DFT results

1. AuGa2MnRh4 (No. 123): r²SCAN resistivity × MFP, worst axis 18.7 ×10⁻¹⁶ Ω m², spin polarization P of the electric current 31 %
2. Ga4Mg3Pd2 (No. 12): r²SCAN interband imaginary permittivity ε″ at 0.5 eV 80, interband imaginary permittivity ε″ at 0.75 eV 54, interband imaginary permittivity ε″ at 1 eV 39, interband imaginary permittivity ε″ at 1.25 eV 35, interband imaginary permittivity ε″ at 1.5 eV 26, interband imaginary permittivity ε″ at 2 eV 24
3. TaNb6Rh (Amm2): r²SCAN ΔE_f -0.18 eV/atom
4. Cl6Cs2InTl (No. 225): r2SCAN+rVV10 band center ε_5s − E_VBM of occupied In states -7.10 eV, In 5p orbital occupancy per atom 1.5, Cl 3p orbital occupancy per atom 5.5, band center ε_3p − E_VBM of occupied Cl states -2.21 eV
5. AlGa3Y2Zn4 (No. 115): r²SCAN average partial charge on yttrium by Bader partitioning 1.65 e, average partial charge on zinc by Bader partitioning -0.60 e, average partial charge on gallium by Bader partitioning -0.63 e, average partial charge on aluminum by Bader partitioning 0.97 e
6. Ge5Ru3Y2 (No. 72): r²SCAN reflectivity at 450 nm 44 %, reflectivity at 550 nm 45 %, reflectivity at 633 nm 43 %, reflectivity at 650 nm 44 %
7. CuGa2LaNi (No. 129): r²SCAN average partial charge on lanthanum by Bader partitioning 1.54 e, average partial charge on nickel by Bader partitioning -0.53 e, average partial charge on copper by Bader partitioning -0.62 e, average partial charge on gallium by Bader partitioning -0.19 e
8. S6ScTl3Y2 (No. 12): r2SCAN+rVV10 cell volume per atom 24.8 Å³/atom
9. C12H6N4 (No. 14): r2SCAN+rVV10 energy above hull (E_hull) 298 meV per atom, cohesive energy per atom 5.56 eV/atom, density ρ 1.49 g/cm^3
10. Al9CaNi (No. 194): r²SCAN width of the photon-energy range with hyperbolic dispersion 0.00 eV, ⟨ε_2^inter⟩ (800–2500 nm) 64
11. YSbTe (Pnma): r2SCAN+rVV10 shifted to the HSE06 gap RI at 589 nm (along a) 5.28, n_b(589 nm) 4.44, n (E ∥ c, λ = 589 nm) 4.04
12. C8H16HgN6S2 (C2/c): r2SCAN+rVV10 sulfur electric field gradient (V_zz) 20.7 ×10²¹ V/m², EFG asymmetry (S) 0.64, unsigned quadrupole coupling constant (QCC) of S 34.7 MHz, highest nuclear quadrupole resonance frequency of sulfur 18.5 MHz
13. Ag2BaF6Zn (No. 14): HSE calculated lowest direct bandgap 4.01 eV, calculated band-gap energy (incl. SOC) 3.84 eV
14. Cu2PdSnS4 (I-42m): r²SCAN reflectivity at 450 nm 20 %, reflectivity at 550 nm 19 %, reflectivity at 633 nm 28 %, reflectivity at 650 nm 29 %
15. Cu2STe (No. 115): r²SCAN average partial charge on copper by Bader partitioning 0.43 e, average partial charge on tellurium by Bader partitioning -0.10 e, average partial charge on sulfur by Bader partitioning -0.76 e
16. Hf3Pt12Sn (No. 123): r²SCAN bare Drude plasma energy 1.66 eV, minimum Drude plasma frequency over polarization directions 0.99 eV, ħω of the lowest plasmon 13.43 eV, solar absorptivity of the opaque material 44 %, VLT (10 nm film) 13 %, width of the photon-energy range with hyperbolic dispersion 0.00 eV